Simulation summary

We ran r2SCAN meta-GGA on an In atom (bonded to 6 O; 2.83 Å from the defect) at interstitial H (charge +1; as a hydroxyl; nearest metals Ga at 2.3 Å, Zn at 2.6 Å, In at 2.8 Å, In at 2.9 Å and In at 3.0 Å) in amorphous form of InGaZnO4 (remark: not checked against measurements; a learned potential made the glass; includes a lasting rearrangement of the glass; without the cell's charged background, about 0.2 eV higher per unit of positive charge; with the core hole its sign may differ) and found that its initial-state chemical shift of the In 1s binding energy from its mean in the defect-free film is -0.26 eV and its In 1s binding energy shift in the initial-state approximation, relative to the same atom without the defect is 0.21 eV.
We ran r2SCAN meta-GGA on an In atom (bonded to 5 O; to 6 O without the defect; 2.32 Å from the defect) at an O vacancy holding one H (charge +1; as H on metal; the missing O was bonded to 3 In and 1 Zn; nearest metals Zn at 1.8 Å, In at 2.2 Å, In at 2.3 Å, In at 2.5 Å and In at 3.6 Å) in amorphous mixed oxide of indium, gallium and zinc in the atomic proportions 5:1:3 (remark: not checked against measurements; a learned potential made the glass; without the cell's charged background, about 0.2 eV higher per unit of positive charge; with the core hole its sign may differ) and found that its initial-state chemical shift of the In 1s binding energy from its mean in the defect-free film is 0.29 eV and its In 1s binding energy shift in the initial-state approximation, relative to the same atom without the defect is 0.30 eV.
We ran r2SCAN meta-GGA on an In atom (bonded to 4 O and 1 H; to 5 O without the defect; 2.02 Å from the defect) at an O vacancy holding one H (charge +1; as H on metal; the missing O was bonded to 3 In and 1 Zn; nearest metals Zn at 1.8 Å, In at 2.1 Å, In at 2.5 Å, In at 2.6 Å and Zn at 3.6 Å) in amorphous mixed oxide of indium, gallium and zinc in the atomic proportions 3:1:2 (remark: not checked against measurements; a learned potential made the glass; without the cell's charged background, about 0.2 eV higher per unit of positive charge; with the core hole its sign may differ) and found that its initial-state chemical shift of the In 1s binding energy from its mean in the defect-free film is 0.21 eV and its In 1s binding energy shift in the initial-state approximation, relative to the same atom without the defect is 0.44 eV.
When an In atom (bonded to 6 O; to 5 O without the defect; 3.82 Å from the defect) at interstitial H (charge -1; as H on metal; nearest metals Zn at 1.5 Å, In at 2.0 Å, In at 3.3 Å, Zn at 3.6 Å and In at 3.7 Å) in amorphous mixed oxide of indium, gallium and zinc in the atomic proportions 1:1:2 is calculated with r2SCAN meta-GGA (remark: not checked against measurements; a learned potential made the glass; usually not the lowest form at this charge; includes a lasting rearrangement of the glass; without the cell's charged background, about 0.2 eV higher per unit of positive charge; with the core hole its sign may differ), the initial-state chemical shift of the In 1s binding energy from its mean in the defect-free film is 0.22 eV and the In 1s binding energy shift in the initial-state approximation, relative to the same atom without the defect is 0.13 eV.
When an In atom (bonded to 6 O; 3.75 Å from the defect) at an O vacancy holding two H (charge +2; as one H on metal and a hydroxyl; the missing O was bonded to 2 In, 1 Ga and 1 Zn; nearest metals In at 2.1 Å, Zn at 2.2 Å, In at 2.2 Å, Ga at 2.4 Å and Ga at 3.7 Å) in amorphous mixed oxide of indium, gallium and zinc in the atomic proportions 10:1:1 is calculated with r2SCAN meta-GGA (remark: not checked against measurements; a learned potential made the glass; without the cell's charged background, about 0.2 eV higher per unit of positive charge; with the core hole its sign may differ), the initial-state chemical shift of the In 1s binding energy from its mean in the defect-free film is 0.23 eV and the In 1s binding energy shift in the initial-state approximation, relative to the same atom without the defect is 0.13 eV.
When an In atom (with a share of the trapped electrons; neighbours O at 2.15, 2.17, 2.51 and 2.52 Å; nearest metal In at 3.09 Å; 1.71 Å from the defect) at an O vacancy (charge 0; the missing O was bonded to 3 In; nearest metals In at 1.7 Å, In at 2.1 Å, In at 2.3 Å, In at 3.3 Å and In at 4.0 Å) in amorphous form of In2O3 is calculated with r2SCAN meta-GGA (remark: not checked against measurements; a learned potential made the glass; the structure isn't a minimum in HSE06; it may ionize in a larger cell; with the core hole its sign may differ), the initial-state chemical shift of the In 1s binding energy from its mean in the defect-free film is 0.43 eV and the In 1s binding energy shift in the initial-state approximation, relative to the same atom without the defect is 0.23 eV.
We ran r2SCAN meta-GGA on an In atom (bonded to 6 O; 3.51 Å from the defect) at interstitial H (charge -1; as a hydroxyl; nearest metals Zn at 2.0 Å, In at 2.4 Å, In at 2.7 Å, In at 2.7 Å and In at 3.0 Å) in amorphous oxide of In and Zn in the atomic ratio 1:1 (remark: not checked against measurements; a learned potential made the glass; metals trap two of the electrons, and in HSE06 such forms are almost never as stable as charge +1; without the cell's charged background, about 0.2 eV higher per unit of positive charge; with the core hole its sign may differ) and found that its initial-state chemical shift of the In 1s binding energy from its mean in the defect-free film is 0.07 eV and its In 1s binding energy shift in the initial-state approximation, relative to the same atom without the defect is -0.05 eV.
We ran r2SCAN meta-GGA on an In atom (bonded to 5 O; 3.08 Å from the defect) at interstitial H (charge +1; as a hydroxyl; nearest metals In at 2.5 Å, Zn at 2.7 Å, In at 2.8 Å, Ga at 2.9 Å and In at 3.1 Å) in amorphous mixed oxide of indium, gallium and zinc in the atomic proportions 2:1:2 (remark: not checked against measurements; a learned potential made the glass; without the cell's charged background, about 0.2 eV higher per unit of positive charge; with the core hole its sign may differ) and found that its initial-state chemical shift of the In 1s binding energy from its mean in the defect-free film is 0.00 eV and its In 1s binding energy shift in the initial-state approximation, relative to the same atom without the defect is 0.03 eV.
We ran r2SCAN meta-GGA on an In atom (with a share of the trapped electrons; neighbours O at 2.09, 2.30 and 2.31 Å; nearest metal Zn at 2.66 Å; 1.48 Å from the defect) at an O vacancy (charge 0; the missing O was bonded to 2 In and 2 Zn; nearest metals In at 1.5 Å, Zn at 1.9 Å, In at 2.6 Å, Zn at 3.0 Å and Zn at 3.0 Å) in amorphous In-Zn oxide (In:Zn = 1:2) (remark: not checked against measurements; a learned potential made the glass; with the core hole its sign may differ) and found that its initial-state chemical shift of the In 1s binding energy from its mean in the defect-free film is 0.69 eV and its In 1s binding energy shift in the initial-state approximation, relative to the same atom without the defect is 0.46 eV.
We ran r2SCAN meta-GGA on an In atom (bonded to 5 O and 1 H; to 6 O without the defect; 1.90 Å from the defect) at an O vacancy holding two H (charge 0; as two H on metals; the missing O was bonded to 2 In, 1 Ga and 1 Zn; nearest metals Ga at 2.0 Å, In at 2.4 Å, Zn at 2.4 Å, In at 2.5 Å and In at 3.2 Å) in amorphous In-Ga-Zn oxide (In:Ga:Zn = 4:1:1) (remark: not checked against measurements; a learned potential made the glass; with the core hole its sign may differ) and found that its initial-state chemical shift of the In 1s binding energy from its mean in the defect-free film is 0.12 eV and its In 1s binding energy shift in the initial-state approximation, relative to the same atom without the defect is -0.16 eV.
We ran r2SCAN meta-GGA on an In atom (neighbours O at 2.12, 2.14, 2.15, 2.19 and 2.56 Å; H at 1.82 Å; nearest metal In at 3.13 Å; 1.82 Å from the defect) at interstitial H (charge -1; as H on metal; nearest metals In at 1.8 Å, In at 1.9 Å, Ga at 3.1 Å, In at 3.2 Å and In at 3.4 Å) in amorphous oxide of In and Ga in the atomic ratio 3:1 (remark: not checked against measurements; a learned potential made the glass; usually not the lowest form at this charge; includes a lasting rearrangement of the glass; without the cell's charged background, about 0.2 eV higher per unit of positive charge; with the core hole its sign may differ) and found that its initial-state chemical shift of the In 1s binding energy from its mean in the defect-free film is 0.06 eV and its In 1s binding energy shift in the initial-state approximation, relative to the same atom without the defect is 0.00 eV.
When an In atom (bonded to 5 O; 3.64 Å from the defect) at an O vacancy holding one H (charge +1; as H on metal; the missing O was bonded to 4 In; nearest metals In at 2.1 Å, In at 2.2 Å, In at 2.3 Å, Ga at 3.3 Å and In at 3.6 Å) in amorphous In-Ga oxide (In:Ga = 1:2) is calculated with r2SCAN meta-GGA (remark: not checked against measurements; a learned potential made the glass; without the cell's charged background, about 0.2 eV higher per unit of positive charge; with the core hole its sign may differ), the initial-state chemical shift of the In 1s binding energy from its mean in the defect-free film is -0.06 eV and the In 1s binding energy shift in the initial-state approximation, relative to the same atom without the defect is 0.09 eV.
We ran r2SCAN meta-GGA on an In atom (bonded to 4 O; to 5 O without the defect; 3.89 Å from the defect) at an O vacancy holding one H (charge -1; as H on metal; the missing O was bonded to 1 In and 2 Ga; nearest metals In at 1.5 Å, Ga at 1.7 Å, Ga at 2.7 Å, Ga at 3.5 Å and In at 3.7 Å) in amorphous oxide of In and Ga in the atomic ratio 1:1 (remark: not checked against measurements; a learned potential made the glass; metals trap two of the electrons, and in HSE06 such forms are almost never as stable as charge +1; without the cell's charged background, about 0.2 eV higher per unit of positive charge; with the core hole its sign may differ) and found that its initial-state chemical shift of the In 1s binding energy from its mean in the defect-free film is 0.65 eV and its In 1s binding energy shift in the initial-state approximation, relative to the same atom without the defect is 0.42 eV.
When an In atom (neighbours O at 2.12, 2.16, 2.22, 2.23, 2.32 and 2.40 Å; nearest metal Zn at 3.01 Å) in amorphous oxide of In and Zn in the atomic ratio 1:3 (defect-free, quenched sample 1) is calculated with r2SCAN meta-GGA (remark: not checked against measurements; a learned potential made the glass), the initial-state chemical shift of the In 1s binding energy from its mean in the defect-free film is 0.28 eV.
When an In atom (bonded to 6 O; 2.69 Å from the defect) at interstitial H (charge -1; as a hydroxyl; nearest metals In at 2.5 Å, In at 2.7 Å, Zn at 2.8 Å, Zn at 2.8 Å and In at 2.9 Å) in amorphous In-Ga-Zn oxide (In:Ga:Zn = 2:1:1) is calculated with r2SCAN meta-GGA (remark: not checked against measurements; a learned potential made the glass; the structure isn't a minimum in HSE06; metals trap two of the electrons, and in HSE06 such forms are almost never as stable as charge +1; includes a lasting rearrangement of the glass; without the cell's charged background, about 0.2 eV higher per unit of positive charge; with the core hole its sign may differ), the initial-state chemical shift of the In 1s binding energy from its mean in the defect-free film is 0.12 eV and the In 1s binding energy shift in the initial-state approximation, relative to the same atom without the defect is 0.03 eV.
We ran r2SCAN meta-GGA on an In atom (bonded to 5 O; 3.62 Å from the defect) at interstitial H (charge -1; as a hydroxyl; nearest metals Zn at 2.3 Å, In at 2.6 Å, Ga at 2.7 Å, In at 2.8 Å and Ga at 2.8 Å) in amorphous mixed oxide of indium, gallium and zinc in the atomic proportions 1:1:4 (remark: not checked against measurements; a learned potential made the glass; it may ionize in a larger cell; metals trap two of the electrons, and in HSE06 such forms are almost never as stable as charge +1; without the cell's charged background, about 0.2 eV higher per unit of positive charge; with the core hole its sign may differ) and found that its initial-state chemical shift of the In 1s binding energy from its mean in the defect-free film is 0.37 eV and its In 1s binding energy shift in the initial-state approximation, relative to the same atom without the defect is 0.07 eV.
When an In atom (bonded to 6 O; to 5 O without the defect; 1.95 Å from the defect) at an O vacancy (charge +2; the missing O was bonded to 2 In and 2 Zn; nearest metals In at 2.0 Å, Zn at 2.3 Å, Zn at 2.3 Å, In at 3.0 Å and Zn at 3.4 Å) in amorphous mixed oxide of indium, gallium and zinc in the atomic proportions 3:1:1 is calculated with r2SCAN meta-GGA (remark: not checked against measurements; a learned potential made the glass; includes a lasting rearrangement of the glass; without the cell's charged background, about 0.2 eV higher per unit of positive charge; with the core hole its sign may differ), the initial-state chemical shift of the In 1s binding energy from its mean in the defect-free film is 0.00 eV and the In 1s binding energy shift in the initial-state approximation, relative to the same atom without the defect is 0.18 eV.
We ran r2SCAN meta-GGA on an In atom (bonded to 5 O; 2.68 Å from the defect) at interstitial H (charge -1; as a hydroxyl; nearest metals Ga at 2.5 Å, In at 2.7 Å, Ga at 3.2 Å, In at 3.2 Å and Ga at 3.5 Å) in amorphous In-Ga-Zn oxide (In:Ga:Zn = 2:2:1) (remark: not checked against measurements; a learned potential made the glass; it may ionize in a larger cell; metals trap two of the electrons, and in HSE06 such forms are almost never as stable as charge +1; includes a lasting rearrangement of the glass; without the cell's charged background, about 0.2 eV higher per unit of positive charge; with the core hole its sign may differ) and found that its initial-state chemical shift of the In 1s binding energy from its mean in the defect-free film is 0.20 eV and its In 1s binding energy shift in the initial-state approximation, relative to the same atom without the defect is 0.00 eV.
We ran r2SCAN meta-GGA on an In atom (bonded to 5 O and 1 H; to 6 O without the defect; 2.25 Å from the defect) at an O vacancy holding two H (charge +2; as one H on metal and a hydroxyl; the missing O was bonded to 1 In and 2 Zn; nearest metals Zn at 1.9 Å, In at 2.2 Å, Zn at 2.4 Å, In at 3.1 Å and Zn at 3.6 Å) in amorphous mixed oxide of indium, gallium and zinc in the atomic proportions 2:1:3 (remark: not checked against measurements; a learned potential made the glass; without the cell's charged background, about 0.2 eV higher per unit of positive charge; with the core hole its sign may differ) and found that its initial-state chemical shift of the In 1s binding energy from its mean in the defect-free film is 0.64 eV and its In 1s binding energy shift in the initial-state approximation, relative to the same atom without the defect is 0.61 eV.
When an In atom (bonded to 6 O; 2.81 Å from the defect) at an O vacancy holding one H (charge -1; as H on metal; the missing O was bonded to 3 In and 1 Zn; nearest metals Zn at 1.8 Å, In at 1.8 Å, In at 2.2 Å, Zn at 2.9 Å and In at 3.2 Å) in amorphous oxide of In and Zn in the atomic ratio 2:1 is calculated with r2SCAN meta-GGA (remark: not checked against measurements; a learned potential made the glass; it may ionize in a larger cell; metals trap two of the electrons, and in HSE06 such forms are almost never as stable as charge +1; without the cell's charged background, about 0.2 eV higher per unit of positive charge; with the core hole its sign may differ), the initial-state chemical shift of the In 1s binding energy from its mean in the defect-free film is -0.01 eV and the In 1s binding energy shift in the initial-state approximation, relative to the same atom without the defect is 0.02 eV.
We ran r2SCAN meta-GGA on an In atom (bonded to 5 O; 3.46 Å from the defect) at interstitial H (charge -1; as H on metal; nearest metals Zn at 1.6 Å, Ga at 2.2 Å, Zn at 2.7 Å, Ga at 2.9 Å and In at 3.0 Å) in amorphous In-Ga-Zn oxide (In:Ga:Zn = 1:3:2) (remark: not checked against measurements; a learned potential made the glass; usually not the lowest form at this charge; without the cell's charged background, about 0.2 eV higher per unit of positive charge; with the core hole its sign may differ) and found that its initial-state chemical shift of the In 1s binding energy from its mean in the defect-free film is -0.31 eV and its In 1s binding energy shift in the initial-state approximation, relative to the same atom without the defect is 0.10 eV.
We ran r2SCAN meta-GGA on an In atom (bonded to 5 O; 3.55 Å from the defect) at an O vacancy holding two H (charge 0; as two H on metals; the missing O was bonded to 1 In, 1 Ga and 1 Zn; nearest metals Zn at 1.9 Å, Ga at 1.9 Å, In at 2.3 Å, Zn at 3.4 Å and Zn at 3.5 Å) in amorphous mixed oxide of indium, gallium and zinc in the atomic proportions 5:1:6 (remark: not checked against measurements; a learned potential made the glass; with the core hole its sign may differ) and found that its initial-state chemical shift of the In 1s binding energy from its mean in the defect-free film is 0.36 eV and its In 1s binding energy shift in the initial-state approximation, relative to the same atom without the defect is 0.01 eV.